Calculated properties

Si(110) with an overlayer of SiO2, Si atom (bonded to 2 O at 1.61 to 1.62 Å, 1 N at 1.70 Å and 1 Si at 2.33 Å; bonded to the added N; 1.3 Å into the amorphous SiO2 from the interface) at a Si dangling bond (backed by two O and one Si) with added NH2 (charge 0; 1.7 Å into the amorphous SiO2 from the interface) in a stack by HSE06 ΔSCF (remark: atoms' shifts narrowly missed their lab check; one small model of the interface; the frozen core made Si's shifts 12% too large in test molecules) -> E_B(Si 2p, with defect) − E_B(Si 2p, same atom without defect) 0.11 eV
nitrided 4H-SiC(11-20)/SiO2 stack, Si atom (bonded to 1 H at 1.83 Å and 4 C at 1.89 to 1.94 Å; bonded to the added H; 3.8 Å into the 4H-SiC from the interface) at interstitial H (charge -1; 3.7 Å into the 4H-SiC from the interface) in a stack by r²SCAN ΔSCF on HSE06 geometries (remark: atoms' shifts narrowly missed their lab check; one small model of the interface; the frozen core made Si's shifts 12% too large in test molecules) -> Si 2p XPS peak shift toward higher binding energy relative to the mean line inside defect-free 4H-SiC -0.56 eV